First-principles data

Calculations on Ga2Ni2Ca (space group P4/nmm) with DFT (r2SCAN) yield a single-crystal elastic constant C11 of 145 GPa, a single-crystal elastic constant C12 of 51.3 GPa, a single-crystal elastic constant C13 of 92.4 GPa, a single-crystal elastic constant C33 of 114 GPa, a single-crystal elastic constant C44 of 33.8 GPa and a single-crystal elastic constant C66 of 15.5 GPa.

With DFT (r2SCAN), we obtain for face-centered cubic Y a Fermi-level density of states of 1.64 per eV per atom.

With r2SCAN+U+rVV10, we obtain for FeHF4 (space group C2/c) a mean Bader charge on iron atoms of 2.16 e, a mean Bader charge on hydrogen atoms of 0.75 e and a mean Bader charge on fluorine atoms of -0.73 e.

With r2SCAN+rVV10, we obtain for Y2BaO2 (space group I4/mmm) a ΔEf of -2.53 eV/atom.

Calculations on NpK2Cl7 (space group C2/c) with r2SCAN+U yield a mean Bader charge on potassium atoms of 0.89 e, a mean Bader charge on neptunium atoms of 2.45 e and a mean Bader charge on chlorine atoms of -0.60 e.

With DFT (r2SCAN), we obtain for Ir2LaB2N (space group I4/mmm) a NN B–N separation of 1.48 angstrom, a NN Ir–B separation of 2.21 angstrom and a NN La–N separation of 2.76 angstrom.

Calculations on MnTa3 (space group Immm) with DFT (r2SCAN) yield a mean atomic volume of 16.1 Å³/atom.

Calculations on Ga2RhCo (space group P4/mmm) with DFT (r2SCAN) yield a CIELAB lightness L* of 74, an a* value of 1, a b* (CIELAB color) of 1 and a CIE 1976 a,b chroma of 1.